First-principles data

CsAgTcBr6 (P312) by r2SCAN+rVV10 → n-type DOS effective mass 9.1 m0, effective density of states in the conduction band at 300 K 6.9e+20 per cm³, energy difference from the first conduction band to the next with the same spin 0.01 eV, mh 26 m0, density-of-states mass md* for holes 15 m0, hole effective density of states (Nv) at 300 K 1.5e+21 per cm³
BaMgO₇P₂ (P2₁/c) by r²SCAN → n-type DOS effective mass 0.52 m0, effective density of states in the conduction band at 300 K 9.4e+18 per cm³, CB1–CB2 separation 0.92 eV, mh 16 m0, density-of-states mass md* for holes 11 m0, hole effective density of states (Nv) at 300 K 9.5e+20 per cm³
CsGeKS₃ (C2/m) by r2SCAN+rVV10 → n-type DOS effective mass 1.3 m0, effective density of states in the conduction band at 300 K 3.7e+19 per cm³, CB1–CB2 separation 0.78 eV, mh 4.0 m0, density-of-states mass md* for holes 4.8 m0, hole effective density of states (Nv) at 300 K 2.6e+20 per cm³
As₂Ca₃F (C2/c) by r²SCAN → n-type DOS effective mass 3.3 m0, effective density of states in the conduction band at 300 K 1.5e+20 per cm³, CB1–CB2 separation 0.30 eV, mh 1.1 m0, density-of-states mass md* for holes 1.5 m0, hole effective density of states (Nv) at 300 K 4.7e+19 per cm³
Br₉Cs₃Ge₂Pb (P3̄m1) by r2SCAN+rVV10 → n-type DOS effective mass 0.71 m0, effective density of states in the conduction band at 300 K 1.5e+19 per cm³, CB1–CB2 separation 0.00 eV, mh 0.10 m0, density-of-states mass md* for holes 0.092 m0, hole effective density of states (Nv) at 300 K 7e+17 per cm³
CeRhSb (F4̄3m) by r²SCAN → n-type DOS effective mass 35 m0, effective density of states in the conduction band at 300 K 5.2e+21 per cm³, CB1–CB2 separation 0.06 eV, mh 1.0 m0, density-of-states mass md* for holes 3.7 m0, hole effective density of states (Nv) at 300 K 1.8e+20 per cm³
O₉Si₃SnSr (P6̄c2) by r²SCAN → n-type DOS effective mass 0.51 m0, effective density of states in the conduction band at 300 K 9e+18 per cm³, CB1–CB2 separation 1.58 eV, mh 3.6 m0, density-of-states mass md* for holes 7.9 m0, hole effective density of states (Nv) at 300 K 5.6e+20 per cm³
Rb2RaTa2O7 (I4/mmm) by r²SCAN → n-type DOS effective mass 1.2 m0, effective density of states in the conduction band at 300 K 3.5e+19 per cm³, CB1–CB2 separation 0.04 eV, mh 2.8 m0, density-of-states mass md* for holes 5.4 m0, hole effective density of states (Nv) at 300 K 3.1e+20 per cm³
Li2FeGaO4 (P2/m) by r2SCAN+U → n-type DOS effective mass 6.7 m0, effective density of states in the conduction band at 300 K 4.4e+20 per cm³, energy difference from the first conduction band to the next with the same spin 0.59 eV, mh 2.1 m0, density-of-states mass md* for holes 7.8 m0, hole effective density of states (Nv) at 300 K 5.5e+20 per cm³
AsBaBrSr (R3m) by r2SCAN+rVV10 → n-type DOS effective mass 1.1 m0, effective density of states in the conduction band at 300 K 2.9e+19 per cm³, CB1–CB2 separation 1.86 eV, mh 3.2 m0, density-of-states mass md* for holes 8.2 m0, hole effective density of states (Nv) at 300 K 5.9e+20 per cm³
CsInSb (C2/m) by r2SCAN+rVV10 → n-type DOS effective mass 0.34 m0, effective density of states in the conduction band at 300 K 4.9e+18 per cm³, CB1–CB2 separation 0.86 eV, mh 0.39 m0, density-of-states mass md* for holes 0.82 m0, hole effective density of states (Nv) at 300 K 1.9e+19 per cm³
Ni₂RaS₄ (P2₁/m) by r²SCAN → n-type DOS effective mass 3.4 m0, effective density of states in the conduction band at 300 K 1.5e+20 per cm³, CB1–CB2 separation 0.00 eV, mh 3.1 m0, density-of-states mass md* for holes 4.2 m0, hole effective density of states (Nv) at 300 K 2.2e+20 per cm³